DFT results

Formula & Space group & Case & Theory & Remark & Result \\
\hline
β1-Cu3Al & Fm-3m & +1% biaxial strain in the (111) plane & EAM (force field) & - & lowest zone-center optical phonon frequency (negative if imaginary) 152.5 cm-1 \\
Al2 In2 N3 Sb1 & Pmm2, #25 & - & HSE & - & calculated bandgap 0.00 eV \\
Cd1 Na1 O2 Tl1 & C2/m, #12 & - & GGA-PBEsol & without LO-TO splitting & top zone-centre optical mode 502 cm-1 \\
Hf2MnN & Cmcm & - & PET-OMat-S (machine-learned potential) & - & formation energy per atom -0.87 eV per atom \\